Calculated properties

Calculations on the Hf2Ti4In3 (100) surface [C2/m] (d_slab = 20.7 Å) with HSEsol yield a N(E) within ~0.2 eV of EF of 0.548 states/eV per atom.